Simulation summary

Compound	Symmetry	Case	Functional	Remark	Change in relaxed work of separation per Ni atom (bulk-to-surface segregation energy, negative if embrittling) [eV]	Relative change in relaxed cleavage energy compared with the pristine crystal [%]	Griffith work of fracture after relaxation (both fracture surfaces together) [J m-2]
hexagonal aluminium nitride	P63mc	(10-10) cleavage with Ni occupying interstitial sites on the fracture plane, wurtzite structure, 1.62 Ni per nm² or 1 per 4 primitive cells of the plane, neutral cell, cut between atomic planes 1.79 Å apart, with Al and N outermost on both sides	r2SCAN+rVV10 on r2SCAN geometries	not checked against measurements; may be of another magnetic state; may depend on the slab's thickness	-3.12	-15.5	4.43